| crystal | case | method | remark | result |
|---|---|---|---|---|
| aminated m-HfO<sub>2</sub>(001) with 3.8 bridging NH<sub>2</sub>/nm² and 3.8 bridging OH/nm² | reaction O-H* + MoO2Cl2 → O-MoO2Cl* + HCl, 1.06 nm² surface unit cell | r2SCAN+rVV10 | this method missed its lab check on barriers; a lower path may exist; the products lie above the transition state; the saddle may be that of another motion; the slab has a lower form | ΔE‡ (from the adsorbed state) 1.20 eV; transition-state energy relative to the separated reactants -0.72 eV |
| Ru(0001) (clean surface) | (cyclopentadienyl)tris(dimethylamido)hafnium adsorbed on a full inhibitor layer of (dimethylamino)trimethylsilane (bound by SiMe3(NMe2) → SiC5H14N* + ½ H2; 1.9 per nm²), 1.57 nm² surface unit cell | r2SCAN+rVV10 | not checked against measurements | adsorption energy of the intact molecule, negative when bound -0.78 eV |
| bare W(110) | reaction [C2H6N]* + WF6 → F* + [C2H6N]WF5 at a full inhibitor layer of bis(dimethylamino)dimethylsilane (bound by SiMe2(NMe2)2 → SiC4H12N* + C2H6N*; 1.3 per nm²), 1.48 nm² cell | r2SCAN+rVV10 | not checked against measurements; other bonds change too | reaction energy from the separated reactants to the adsorbed products -1.34 eV; ΔE<sub>r</sub> for non-interacting reactants going to non-interacting products 0.37 eV |
| dehydrated amorphous SiO<sub>2</sub> with 1.4 free OH groups per nm² and strained, exposed Si atoms | reaction O-H* + Hf(MeCp)2Me(OMe) → O-Hf(MeCp)2(OMe)* + CH4 (Hf(MeCp)2Me(OMe) = methoxo(methyl)bis(methylcyclopentadienyl)hafnium), at a gas pressure of 10 Pa, in a 1.45 nm² simulation cell | transition-state theory on optB88-vdW//r2SCAN+rVV10 | r2SCAN+rVV10 missed its lab check on sticking probabilities; one patch of a glass that a learned potential made; the slab has a lower form; with estimated vibrations | base-10 logarithm of the per-site net rate in s⁻¹ at 150 °C, assuming no competing reactions -6.2; base-10 logarithm of the per-site net rate in s⁻¹ at 250 °C, assuming no competing reactions -2.6; base-10 logarithm of the per-site net rate in s⁻¹ at 350 °C, assuming no competing reactions -1.0; base-10 logarithm of the per-site net rate in s⁻¹ at 450 °C, assuming no competing reactions -1.5 |
| bare TiN(100) surface | reaction Mo(CO)6 → Mo(CO)5* + CO* at a full inhibitor layer of iodoethane (bound by EtI → C2H5* + I*; 1.7 per nm²), at a gas pressure of 10 Pa, in a 1.78 nm² simulation cell | transition-state theory on r2SCAN+rVV10 | not checked against measurements; its electronic state is in doubt; the inhibitors move aside, over an unknown barrier; the product can fall back, so it assumes a further step that takes 1 s; with estimated vibrations | base-10 logarithm of the per-site net rate in s⁻¹ at 150 °C, assuming no competing reactions -3.1; base-10 logarithm of the per-site net rate in s⁻¹ at 250 °C, assuming no competing reactions -4.0; base-10 logarithm of the per-site net rate in s⁻¹ at 350 °C, assuming no competing reactions -5.8 |
| Cu(100) (clean surface) | tricarbonyl(trimethylenemethane)ruthenium adsorbed on a full inhibitor layer of aniline (bound by aniline → C6H6N* + ½ H2; 3.9 per nm²), 1.01 nm² surface unit cell | optB88-vdW//r2SCAN+rVV10 | not checked against measurements | adsorption energy of the intact molecule, negative when bound -0.78 eV |